Simulation summary

formula & method & remark & log10 of the reaction probability per collision (100 °C, high-pressure limit) & log10 of the reaction probability per collision (200 °C, high-pressure limit) & log10 of the reaction probability per collision (300 °C, high-pressure limit) & log10 of the reaction probability per collision (400 °C, high-pressure limit) \\
\hline
the gas-phase protolysis Rh(CH2CHCH2)3 + CH3SH → Rh(CH2CHCH2)2(CH3S) + CH3CHCH2 & transition-state theory with Eckart tunneling on ωB97M-V//ωB97X-D3(BJ) & this method missed its lab check on rates & -10.1 & -9.3 & -8.8 & -8.3 \\
addition WOCl$_4$(g) + HBr(g) → W(OH)BrCl$_4$(g) & transition-state theory with Eckart tunneling on ωB97M-V//ωB97X-D3(BJ) & not checked against measurements; may be far slower at low pressure & -17.1 & -14.4 & -12.6 & -11.3 \\